Simulation summary

Q: What does r2SCAN give for an isolated [110] nanowire with a diameter of 0.61 nm, made of Pt-Al compound PtAl [P2₁3, cubic] (14 atoms per unit cell, composition Al₇Pt₇) (remark: not checked against measurements; partly reconstructed from the ideal cut)?
A: The formation energy per atom relative to the parent bulk crystal at 0 K is 1.120 eV atom⁻¹ and the excess energy per unit nominal surface area at 0 K is 1.89 J/m².

Task: estimate the r2SCAN result for a free-standing 0.43 nm thick (100) film of Mo3Si [Pm-3n] (3 atomic layers, both faces Mo/Si-terminated) (remark: not checked against measurements; magnetic here, unlike the bulk, perhaps spuriously).
Answer: formation energy per atom relative to the bulk compound at 0 K (chemical potential of excess atoms taken from silicon in the diamond structure) 1.131 eV atom⁻¹ and E_excess/A_nominal at 0 K (surplus atoms vs. diamond Si) 2.65 J/m²

Task: estimate the PBEsol on rescaled r2SCAN geometries result for an isolated [111] nanowire with a diameter of 0.81 nm, made of Ir-Al compound IrAl [Pm3̄m, cubic] (20 atoms per unit cell, composition Al₁₀Ir₁₀) (remark: not checked against measurements).
Answer: formation energy per atom relative to the parent bulk crystal at 0 K 1.121 eV atom⁻¹ and excess energy per unit nominal surface area at 0 K 2.72 J/m²

Task: estimate the PBEsol result for a substrate-free layer, 0.69 nm thick, parallel to the (110) plane of Pt [Fm3̄m, cubic] (5 monolayers) (remark: not checked against measurements).
Answer: formation energy per atom relative to the parent bulk crystal at 0 K 0.614 eV atom⁻¹ and excess energy per unit nominal surface area at 0 K 2.27 J/m²